Simulation summary

| formula | symmetry | case | functional | result |
|---|---|---|---|---|
| CrMnCoO$_{4}$ | P4$_{1}$22, no. 91 | at 600 K | r2SCAN+U | κ$_{lat}$ (a axis) 7.9 W m⁻¹ K⁻¹; lattice thermal conductivity κ$_{l}$ in the b direction 7.9 W m⁻¹ K⁻¹; phonon thermal conductivity parallel to c 7.0 W m⁻¹ K⁻¹ |
| Cr$_{2}$MnNiO$_{6}$ | R3, no. 146 | - | r2SCAN+U and HSE06 | clamped-ion dielectric permittivity ε(∞) 6.14; ε$_{ion}$ 5.32; refractive index 2.48; birefringence Δn 0.030; electronic zero-frequency reflectivity R(0) 0.180; α$_{e}$ 14.5 Å³ per formula unit |
| Sc$_{6}$SeO$_{12}$ | R-3, no. 148 | at 300 K | r²SCAN | median free path ℓ of the phonons that carry heat 34 nm; thermal-conductivity-weighted median phonon group velocity 4.6 km s⁻¹; τ$_{median}$ of heat-conducting phonons 6.7 ps |
| CuAlSeS | Cc | at 600 K | r²SCAN | 50% thermal conductivity accumulation frequency 35 1/cm; 90% thermal conductivity accumulation frequency 65 1/cm |